Calculated properties

Crystal  Symmetry  Method  Result
Bi₂TeS₂  R3m  derived from perturbation theory for the dielectric response (r²SCAN)  largest principal refractive index 4.16; average Bi BEC 4.88 e
Bi₄GeTe₇  P3̄m1  derived from perturbation theory for the dielectric response (r²SCAN)  largest principal refractive index 5.54; average Bi BEC 6.22 e
YInSe3  R3m  derived from perturbation theory for the dielectric response (r²SCAN)  largest principal refractive index 2.63; average In BEC 2.83 e
PbSnTe₂  R3̄m  derived from perturbation theory for the dielectric response (r²SCAN)  largest principal refractive index 5.78; average Sn BEC 6.57 e
Na₂MgSnS₄  P2/m  derived from perturbation theory for the dielectric response (r²SCAN)  largest principal refractive index 2.38; average Sn BEC 3.77 e
ScSbTe₃  R3m  derived from perturbation theory for the dielectric response (r²SCAN)  largest principal refractive index 4.48; average Sb BEC 4.99 e
Ag₂CdSnSeS₃  Cm  derived from perturbation theory for the dielectric response (r²SCAN)  largest principal refractive index 2.76; average Sn BEC 3.07 e
NaBiTe₂  R3̄m  derived from perturbation theory for the dielectric response (r²SCAN)  largest principal refractive index 3.77; average Bi BEC 4.96 e